DFT results

With HSE06, we obtain for Fe interstitial migration in bixbyite scandium oxide (3+ charge state, unpaired electrons: 5) a migration barrier for 3D diffusion of 1.60 eV. Calculations on 2H-vanadium disulfide (space group P6_3/mmc) with r2SCAN+rVV10 yield a V/N of 17.7 Å3/atom. Calculations on NbTaCu6S8 (1 1 0) (space group P-4m2) (half a layer of Cu termination above 4 S) with r2SCAN yield a depth of empty surface states below the conduction band minimum of 0.29 eV and a directionally averaged tensile surface stress of -0.1 N/m. Calculations on the point defect Ga_Ca in monoclinic calcium gallate (4e Wyckoff site, (x, y, z) = (0.46, 0.24, 0.15)) with HSE06 (remark: further charges may be stable) yield a (-1/+1) level relative to the valence band maximum of 4.00 eV and a (-1/+1) level's depth below the conduction band minimum of 0.89 eV. Calculations on cubic rubidium sulfide (1 1 0) (Rb2S termination above Rb2S) with r2SCAN+rVV10 yield a surface energy of 0.32 J m-2. Calculations on SrZnNiP2O8 (0 0 1) (space group P-1) (Sr termination above O) with r2SCAN+U yield a shift of the outer Sr atoms toward the vacuum, relative to the slab midplane of -0.34 Å. With r2SCAN, we obtain for Ir2WTi3 (1 1 0) (space group Cmmm) (half a layer of Ti termination above Ir, Ti and W) a directionally averaged tensile surface stress of 2.6 N/m. Calculations on the point defect O_i in Bi2Si2O7 (space group C2/m) with r2SCAN with HSE06 band edges yield an emission FWHM at room temperature for electron capture in charge state -1 of 0.70 eV. Calculations on Ag3In2P3O12 (1 0 0) (space group C2/c) (O termination above O and O, from the bulk band edges) with HSE06 yield an electron affinity (EA) of 4.36 eV. With r2SCAN with HSE06 band edges, we obtain for the point defect V_Cs in cesium hydroxide (space group Pnma) (remark: further charges may be stable) a ZPL energy for electron capture by the 0 charge state of 3.89 eV, a relaxation energy E_rel (electron capture, initial charge 0) of 1.58 eV, an average phonon energy ⟨ħω⟩ for electron trapping at a defect of charge 0 of 111 meV, a configuration-coordinate crossing-point barrier for electron capture by the 0 charge state of 0.84 eV, a PL peak position for radiative electron capture by the 0 charge state of 2.31 eV and an emission FWHM at room temperature for electron capture in charge state 0 of 1.00 eV. With r2SCAN+rVV10, we obtain for Tl2PtI4Br2 (space group C2/m) a minimum platinum–bromine bond distance d_min of 2.49 Å, a minimum platinum–iodine bond distance d_min of 2.68 Å and a minimum thallium–bromine bond distance d_min of 3.34 Å. With r2SCAN+U, we obtain for HfMnO3 (0001) (space group R-3) (Mn termination above 3 O) a magnetization integrated within the sphere around each topmost Mn atom of 3.95 Bohr magnetons.